First-principles data

monoclinic CaZnSiO<sub>4</sub>·H<sub>2</sub>O (Cc, #9) was studied in r2SCAN, where its rms displacement at 298 K (H, a) equals 0.139 Å, its rms displacement at 298 K (H, b) equals 0.147 Å, its rms displacement at 298 K (H, c) equals 0.153 Å, its rms displacement at 298 K (Si, a) equals 0.069 Å, its rms displacement at 298 K (Si, b) equals 0.071 Å and its rms displacement at 298 K (Si, c) equals 0.069 Å.

Within r2SCAN, alpha-silver(II) fluoride is found to have a mean on site force constant (Ag) of 212 N/m and a mean on site force constant (F) of 88 N/m.

tetragonal Mg<sub>2</sub>Rh<sub>4</sub>GaSn (P4/mmm, #123) was studied in PBEsol+SOC, where its phonon energy below which half of the resistivity at 77 K lies equals 16 meV.

Within HSE06+SOC, holes in CuAlGeS4 (I-4) is found to have a highest power factor over relaxation time (300 K) of 32 ×10¹⁰ W/(m K² s), a highest power factor over relaxation time (600 K) of 54 ×10¹⁰ W/(m K² s) and a highest power factor over relaxation time (900 K) of 58 ×10¹⁰ W/(m K² s).

P-type conduction in witherite (barium carbonate) (Pnma, #62) was studied in r2SCAN+SOC, where its Seebeck coefficient at 600 K (doping 1e+18 per cm³) equals 781 μV/K, its Seebeck coefficient at 600 K (doping 1e+19 per cm³) equals 583 μV/K, its Seebeck coefficient at 600 K (doping 1e+20 per cm³) equals 385 μV/K and its Seebeck coefficient at 600 K (doping 1e+21 per cm³) equals 187 μV/K.

P-type conduction in tetragonal NbO(PO<sub>4</sub>) (niobium oxyphosphate) (P4/n, #85) was studied in r2SCAN+SOC, where its Seebeck coefficient at 600 K (doping 1e+18 per cm³) equals 825 μV/K, its Seebeck coefficient at 600 K (doping 1e+19 per cm³) equals 626 μV/K, its Seebeck coefficient at 600 K (doping 1e+20 per cm³) equals 428 μV/K and its Seebeck coefficient at 600 K (doping 1e+21 per cm³) equals 232 μV/K.

Within r2SCAN, rhombohedral Sc<sub>6</sub>SeO<sub>12</sub> (R-3, #148) is found to have an electronic permittivity of 4.49, an ionic permittivity of 13.8, a refractive index of 2.12, a birefringence of 0.041, a reflectance below the gap of 0.129 and an electronic polarisability of 26.7 Å³ per formula unit.

CsBe2(BO3)F2 (R32) was studied in r2SCAN, where its rms displacement along one axis at 298 K (Cs) equals 0.153 Å, its rms displacement along one axis at 298 K (Be) equals 0.096 Å, its rms displacement along one axis at 298 K (B) equals 0.088 Å, its rms displacement along one axis at 298 K (O) equals 0.107 Å and its rms displacement along one axis at 298 K (F) equals 0.148 Å.

triclinic BaCuZn<sub>2</sub>F<sub>8</sub> (P-1, #2) was studied in r2SCAN (remark: without LO-TO splitting), where its top optical phonon equals 497 cm⁻¹.

Within r2SCAN+U, triclinic BiNiO(AsO<sub>4</sub>) (P-1, #2) (T = 600 K) is found to have a lattice thermal conductivity (a) of 2.6 W/(m K), a lattice thermal conductivity (b) of 2.4 W/(m K) and a lattice thermal conductivity (c) of 2.5 W/(m K).

Within r2SCAN, orthorhombic ZnBeSe<sub>2</sub> (Pmn2<sub>1</sub>, #31) (T = 600 K) is found to have a lattice thermal conductivity of 7.9 W/(m K), an isotopically pure lattice thermal conductivity of 8.2 W/(m K), a lattice thermal conductivity in 100 nm grains of 4.7 W/(m K), a lattice thermal diffusivity of 3.9 mm²/s, an isochoric heat capacity of 2.02 MJ/(m³ K) and a heat capacity weighted anharmonic linewidth percent of frequency of 1.8.

AlN (Fm-3m) was studied in r2SCAN, where its energy of formation equals -1.5 eV per atom. Experimentally, AlN (hexagonal, P63mc) has a formation enthalpy of -318.6 kJ/mol.

Within r2SCAN+rVV10, orthorhombic ordered GeSe<sub>0.5</sub>S<sub>0.5</sub> (Pmc2<sub>1</sub>, #26) is found to have a rms displacement along one axis at 298 K (Ge) of 0.121 Å, a rms displacement along one axis at 298 K (Se) of 0.112 Å and a rms displacement along one axis at 298 K (S) of 0.116 Å.

orthorhombic HfTi<sub>2</sub>N (Cmmm, #65) was studied in r2SCAN, where its plasma energy (a) equals 3.0 eV, its plasma energy (b) equals 3.7 eV and its plasma energy (c) equals 4.1 eV.

Within r2SCAN, TaGe2 (P6222) (at 300 K) (remark: metallic, and in good metals electrons carry most of the heat; the lattice part leaves out scattering by electrons, so may be too high) is found to have an electronic thermal conductivity by Wiedemann Franz at 300 K of 17 W/(m K), a lattice thermal conductivity of 8.7 W/(m K), an isotopically pure lattice thermal conductivity of 9.2 W/(m K), a lattice thermal conductivity in 100 nm grains of 5.4 W/(m K), a lattice thermal diffusivity of 3.6 mm²/s, an isochoric heat capacity of 2.44 MJ/(m³ K) and a heat capacity weighted anharmonic linewidth percent of frequency of 0.48. Experiment gives it a thermal conductivity of 0.35 W/(cm K), or 35 W/(m K) (CrSi2 type, 298 K).

rhombohedral Y<sub>2</sub>ZnTiO<sub>6</sub> (R3, #146) was studied in r2SCAN, where its rms displacement at 298 K (Y, c) equals 0.080 Å, its rms displacement at 298 K (Y, perpendicular to c) equals 0.071 Å, its rms displacement at 298 K (Zn, c) equals 0.092 Å, its rms displacement at 298 K (Zn, perpendicular to c) equals 0.077 Å, its rms displacement at 298 K (Ti, c) equals 0.070 Å and its rms displacement at 298 K (Ti, perpendicular to c) equals 0.066 Å.

monoclinic CaPO<sub>3</sub> (P2<sub>1</sub>/c, #14) was studied in r2SCAN, where its highest polar longitudinal frequency equals 1172 cm-1.

orthorhombic SrYCuSe<sub>2</sub>S (Cmcm, #63) was studied in r2SCAN, where its energy above hull equals 0.0 meV/atom, its cohesive energy equals 4.83 eV/atom and its density equals 5.11 g/cm³.

Within r2SCAN+SOC, p-type conduction in monoclinic K<sub>3</sub>Sb<sub>2</sub>(NO<sub>3</sub>)<sub>2</sub>F<sub>7</sub> (C2/m, #12) (remark: The holes are so heavy that they may hop rather than move in bands, which the calculation assumes) is found to have a highest power factor over relaxation time (300 K) of 2.3 ×10¹⁰ W/(m K² s), a highest power factor over relaxation time (600 K) of 2.3 ×10¹⁰ W/(m K² s) and a highest power factor over relaxation time (900 K) of 2.5 ×10¹⁰ W/(m K² s).

Within r2SCAN+rVV10, Ag2ZnSnTe3S (Cm) (at 300 K) is found to have a lattice thermal conductivity within one 100 nm grain (a) of 0.90 W/(m K), a lattice thermal conductivity within one 100 nm grain (b) of 0.76 W/(m K) and a lattice thermal conductivity within one 100 nm grain (c) of 0.63 W/(m K).

BiScO4 (Cmmm) was studied in r2SCAN, where its percent change of axes for 1 percent of volume (a) equals 0.34, its percent change of axes for 1 percent of volume (b) equals 0.47 and its percent change of axes for 1 percent of volume (c) equals 0.19.

SrTiTeO6 (P312) was studied in r2SCAN (remark: signs depend on the cell's orientation), where its piezoelectric stress coefficient (e14) equals 0.05 C/m² and its piezoelectric stress coefficient (e22) equals -0.01 C/m².

Within HSE06+SOC, cinnabar-type mercury telluride is found to have a undoped Seebeck coefficient (600 K) of -498 μV/K and a undoped Seebeck coefficient (900 K) of -354 μV/K.

Within r2SCAN+SOC, n-type conduction in monoclinic Ba<sub>3</sub>Si<sub>2</sub>As<sub>4</sub> (C2/c, #15) (remark: The undoped crystal's own electrons and holes change the coefficient by 10 μV/K or more up to 10¹⁸ per cm³ at 900 K, and the second set's often at heavier doping and lower temperature too. Those values hang on the gap, and on giving electrons and holes the same relaxation time. r2SCAN usually makes a gap too narrow. HSE06 gives these bands a gap of 1.32 eV) is found to have a Seebeck coefficient at 600 K (doping 1e+18 per cm³) of -538 μV/K, a Seebeck coefficient at 600 K (doping 1e+19 per cm³) of -343 μV/K, a Seebeck coefficient at 600 K (doping 1e+20 per cm³) of -175 μV/K and a Seebeck coefficient at 600 K (doping 1e+21 per cm³) of -61 μV/K.

La3AgSnS7 (P63) was studied in r2SCAN, where its refractive indices for light polarised (across c) equals 2.614 and its refractive indices for light polarised (along c) equals 2.603.

SrSi7N10 (Pc) was studied in r2SCAN (remark: signs depend on the cell's orientation), where its Pockels coefficient (r62) equals -0.29 pm/V, its Pockels coefficient (r53) equals -0.20 pm/V, its Pockels coefficient (r51) equals 0.10 pm/V and its Pockels coefficient (r42) equals 0.03 pm/V.

MgRh6As4 (P-6m2) was studied in r2SCAN, where its rms displacement at 298 K (Mg, c) equals 0.119 Å, its rms displacement at 298 K (Mg, perpendicular to c) equals 0.130 Å, its rms displacement at 298 K (Rh, c) equals 0.083 Å, its rms displacement at 298 K (Rh, perpendicular to c) equals 0.076 Å, its rms displacement at 298 K (As, c) equals 0.071 Å and its rms displacement at 298 K (As, perpendicular to c) equals 0.070 Å.

tetragonal KNa<sub>2</sub>BN<sub>2</sub> (I4/mmm, #139) (T = 300 K) was studied in r2SCAN, where its cubic forces at classical thermal displacements percent of harmonic equals 20, its four phonon percent of heat carrying phonons scattering equals 33 and its tunnelling percent of conductivity equals 9.

norbergite (Mg<sub>3</sub>SiO<sub>4</sub>F<sub>2</sub>) (T = 600 K) was studied in r2SCAN, where its lattice thermal conductivity (a) equals 4.3 W/(m K), its lattice thermal conductivity (b) equals 4.6 W/(m K) and its lattice thermal conductivity (c) equals 5.3 W/(m K).

Within r2SCAN, trigonal Th<sub>2</sub>N<sub>2</sub>S (P-3m1, #164) (T = 300 K) is found to have a lattice thermal conductivity within one 100 nm grain (a) of 11 W/(m K), a lattice thermal conductivity within one 100 nm grain (b) of 11 W/(m K) and a lattice thermal conductivity within one 100 nm grain (c) of 3.8 W/(m K).

tetragonal Cs<sub>3</sub>Ge<sub>2</sub>I<sub>7</sub> (I4/mmm, #139) was studied in r2SCAN+rVV10 (remark: has imaginary modes), where its most imaginary phonon frequency equals -62 cm-1, its highest phonon frequency equals 145 cm-1 and its highest longitudinal phonon frequency at gamma equals 137 cm-1.

Sr2Ni3CuSi2 (P3m1) was studied in r2SCAN, where its resistivity at 300 K (a) equals 7.2 μΩ cm and its resistivity at 300 K (c) equals 410 μΩ cm.